Calculated properties

Compound & Space group & Case & Functional & Remark & Energy of formation [eV] \\
\hline
MgHf & R-3m & neutral Mg vacancy, 32-atom cell, Hf-rich & r²SCAN & - & 2.08 \\
CdZn3O4 & P3m1 & neutral Zn vacancy (site 1 of 3), 32-atom cell, from the pure elements & MACE-MPA-0+D3(BJ) (machine-learned potential) & - & 4.98 \\
ordered Si0.5Ge0.4Sn0.1 & Imm2 & neutral Si-on-Sn antisite defect (SiSn), supercell size: 50 atoms, reference: pure elements & r²SCAN & - & -0.40 \\
ordered TiSi0.5Ge0.5 & C2/m & neutral Ti vacancy (VTi), supercell size: 32 atoms, reference: pure elements & GGA-PBE & - & 1.77 \\
Si5C3 & Pm & neutral Si vacancy (site 2 of 5), 32-atom cell, Si-rich & PET-OMAD-S (machine-learned potential) & - & 3.78 \\
TiGeSi2O8 & Immm & neutral Si vacancy (VSi), supercell size: 36 atoms, reference: pure elements & GGA-PBEsol & - & 13.94 \\
SnCSi14 & P-42m & neutral Si vacancy (site 2 of 5), 32-atom cell, from the pure elements & LDA & doubtful: it includes the strain energy of another functional's geometry & 2.83 \\
AlGa2Sb3 & P3m1 & neutral Ga vacancy (VGa) (site 2 of 2), supercell size: 24 atoms, reference: pure elements & GGA-PBEsol & doubtful & 1.92 \\
beta-HgS & - & neutral Hg vacancy (VHg), 32-site supercell, μ_Hg at the Hg-rich limit & LDA & doubtful: it includes the strain energy of another functional's geometry & 3.14 \\
GaIn5As6 & Amm2 & neutral In vacancy (VIn) (next to 6 As), supercell size: 24 atoms, reference: pure elements & SevenNet-l3i5 (machine-learned potential) & doubtful & 0.79 \\
MoNbSe4 & P-6m2 & neutral Se vacancy (VSe) (next to 3 Nb), supercell size: 24 atoms, reference: pure elements & PBE+D3(BJ) & - & 2.60 \\
HgPt2Se3 & P-3m1 & neutral Hg vacancy (VHg), supercell size: 36 atoms, reference: pure elements & LDA & - & 1.12 \\
β-SiC & - & neutral C vacancy (VC), 54-site supercell, μ_Si at the Si-rich limit & GGA-PBE & - & 3.91 \\
AlInNSb & P3m1 & neutral H in an interstitial position (H_{i}), supercell size: 36 atoms, reference: pure elements & GGA-PBE & - & -0.26 \\
theta-TaN & - & neutral Ta vacancy (VTa), 36-site supercell, μ_Ta at the Ta-rich limit & BLYP & doubtful: it includes the strain energy of another functional's geometry & 2.24 \\
C15 Ir2Y & - & neutral H in an interstitial position (H_{i}), 24-site supercell, μ_Y at the Y-rich limit & GGA-PBE & doubtful: it includes the strain energy of another functional's geometry & 0.31 \\